First-principles data

Crystal; Symmetry; Case; Method; Remark; Result
alpha-gallium(III) nitride; -; Pd substituting for Ga, net spin 3 μB at charge 0 and 2 μB at charge -1; r²SCAN; -; "mass-weighted displacement ΔQ between the charge states (0/-1) 1.45 amu^½ Å; largest displacement of an atom between the charge states (0/-1) 0.17 Å"
diamond cubic Si; Fd-3m; Y on Si's site, net spin 0 μB at charge +1 and 1 μB at charge 0; HSE; -; "mass-weighted displacement ΔQ between the charge states (+1/0) 5.66 amu^½ Å; largest displacement of an atom between the charge states (+1/0) 0.46 Å"
beta-silicon nitride; -; Ag substituting for Si, net spin 4 μB at charge +1 and 3 μB at charge 0; HSE; the spin is unsure; "mass-weighted displacement ΔQ between the charge states (+1/0) 1.58 amu^½ Å; largest displacement of an atom between the charge states (+1/0) 0.12 Å"
oxygen vacancy (V_O) close to the interface between amorphous SiO2 and amorphous InGaZnO4; -; 5.6 Å into the amorphous SiO2 from interface 1, at a site bonded to 2 Si; HSE; "one site in one model; one charge is only metastable; not converged with the cell's size; this method missed its lab check; includes rebonding"; mass-weighted displacement ΔQ between the charge states (+1/0) 18.6 amu^½ Å
sapphire (aluminum oxide); -; O self-interstitial, net spin 0 μB at charge 0 and 1 μB at charge -1; r²SCAN; one charge is never the lowest (negative U); "mass-weighted displacement ΔQ between the charge states (0/-1) 2.69 amu^½ Å; largest displacement of an atom between the charge states (0/-1) 0.30 Å"
vacant N site near the junction of Si3N4 with the (111) surface of Si; -; 5.1 Å into the amorphous Si3N4 from interface 2, at a site bonded to 3 Si; HSE; "one site in one model; one charge is only metastable; not converged with the cell's size; this method missed its lab check; includes rebonding"; mass-weighted displacement ΔQ between the charge states (+1/-1) 8.0 amu^½ Å
monoclinic HfO2; P21/c; interstitial Rh, net spin 1 μB at charge 0 and 0 μB at charge -1; HSE; one charge is never the lowest (negative U); "mass-weighted displacement ΔQ between the charge states (0/-1) 8.68 amu^½ Å; largest displacement of an atom between the charge states (0/-1) 0.74 Å"
IGZO; P2/m; H interstitial defect adjacent to a vacant Ga site, with its cations ordered, net spin 1 μB at charge -1 and 0 μB at charge -2; HISS; one charge is never the lowest (negative U); "mass-weighted displacement ΔQ between the charge states (-1/-2) 3.95 amu^½ Å; largest displacement of an atom between the charge states (-1/-2) 0.23 Å"
β-Ga2O3; C2/m; Te on O's site, on the O site with 3 Ga neighbours at a mean 1.91 Å, net spin 0 μB at charge +4 and 1 μB at charge +3; r²SCAN; "the same atoms are lower as another defect; one charge is never the lowest (negative U)"; "mass-weighted displacement ΔQ between the charge states (+4/+3) 5.08 amu^½ Å; largest displacement of an atom between the charge states (+4/+3) 0.74 Å"
zinc-blende gallium(III) arsenide; F-43m; Hf substituting for Ga, net spin 0 μB at charge +1 and 1 μB at charge 0; r²SCAN; one charge would lose its carrier to a band; "mass-weighted displacement ΔQ between the charge states (+1/0) 1.29 amu^½ Å; largest displacement of an atom between the charge states (+1/0) 0.03 Å"
zinc-blende SiGe; F-43m; Nb substituting for Si, an ordered alloy, net spin 0 μB at charge +1 and 1 μB at charge 0; HISS; one charge would lose its carrier to a band; "mass-weighted displacement ΔQ between the charge states (+1/0) 10.19 amu^½ Å; largest displacement of an atom between the charge states (+1/0) 0.83 Å"
baddeleyite (zirconium dioxide); -; S substituting for O, on the O site with 3 Zr neighbours at a mean 2.09 Å, net spin 0 μB at charge +4 and 1 μB at charge +3; HISS; "it has rearranged away from the named sites; one charge is never the lowest (negative U)"; "mass-weighted displacement ΔQ between the charge states (+4/+3) 4.91 amu^½ Å; largest displacement of an atom between the charge states (+4/+3) 0.61 Å"
wurtzite aluminum nitride; -; vacant N site, net spin 0 μB at charge +1 and 1 μB at charge 0; HSE; -; "mass-weighted displacement ΔQ between the charge states (+1/0) 1.76 amu^½ Å; largest displacement of an atom between the charge states (+1/0) 0.14 Å"
carbon; Fd-3m; Ni at a substitutional site, net spin 2 μB at charge 0 and 3 μB at charge -1; HSE; the spin is unsure; "mass-weighted displacement ΔQ between the charge states (0/-1) 0.84 amu^½ Å; largest displacement of an atom between the charge states (0/-1) 0.09 Å"
4H-silicon carbide; -; silicon divacancy, on the quasi-cubic site of Si and the quasi-cubic site of Si, net spin 3 μB at charge -1 and 4 μB at charge -2; HSE; "the same atoms are lower as another defect; the spin is unsure; the pair isn't bound at some charges"; "mass-weighted displacement ΔQ between the charge states (-1/-2) 3.49 amu^½ Å; largest displacement of an atom between the charge states (-1/-2) 0.47 Å"
alpha-quartz silicon dioxide; P3_221; vacant O site adjacent to Sn substituting for Si, net spin 1 μB at charge -1 and 0 μB at charge -2; HISS; the same atoms are lower as another defect; "mass-weighted displacement ΔQ between the charge states (-1/-2) 4.16 amu^½ Å; largest displacement of an atom between the charge states (-1/-2) 0.42 Å"